K4PtPd (space group R-3m), (11-20) surface, 5.4 Å film / PBEsol / mean nearest-neighbour distance: 3.116 Å / vertical distance between the film's topmost and bottommost nuclei: 2.814 Å / shortest interatomic distance: 3.091 Å